orthorhombic CuHgSI in Pna2$_{1}$ / HSE / calculated minimum direct band gap 1.76 eV
tetragonal In$_{2}$IBr in P4/mmm / r²SCAN+rVV10 / mean atomic volume 33.0 Å3/atom
tetragonal LaRhIn$_{5}$ in P4/mmm / GGA-PBEsol / phonon-limited electrical resistivity at 300 K in the lowest-resistivity direction 11.39 uOhm cm / ratio of the largest to the smallest principal resistivity 1.45 / square-wire resistivity ρ (w = 8 nm, T = 300 K) 26.9 uOhm cm
AlSiS4 in C2/m / GGA-PBEsol / thermal pressure coefficient at 300 K (PBEsol) 0.67 MPa/K
cubic CoRuAl$_{2}$ in Fm-3m / GGA-PBEsol / phonon-limited electrical resistivity at 300 K in the lowest-resistivity direction 5.60 uOhm cm / ratio of the largest to the smallest principal resistivity 1.00 / square-wire resistivity ρ (w = 8 nm, T = 300 K) 15.2 uOhm cm
orthorhombic Sr$_{2}$ScIn$_{3}$O$_{8}$ in Pmn2$_{1}$ / r²SCAN / volumetric mass density 6.28 g/cm^3 / E$_{compound}$ − E$_{competing}$ phases 5 meV atom⁻¹ / cohesive energy per atom 5.27 eV atom⁻¹
C2HN3 in Cc / r²SCAN / calculated E$_{g}$ 4.26 eV
trigonal Ag$_{2}$ZrCl$_{6}$ in P-31m / r²SCAN+D4 / ΔE$_{f}$ -1.50 eV atom⁻¹
rhombohedral KSnP in R3m / r²SCAN+rVV10 / total magnetic moment per atom 0.00 μB per atom
In(SH)S in R3m / r²SCAN / r2SCAN high-frequency relative permittivity 4.95
tetragonal Hf$_{3}$GeO$_{8}$ in I-42m / DD-r²SCANH with spin-orbit coupling / calculated E$_{g}$ 7.23 eV
hexagonal YNi$_{3}$Be$_{2}$ in P6/mmm / phonons alone in PBEsol, at 300 K / electron mean free path at 300 K 10.3 nm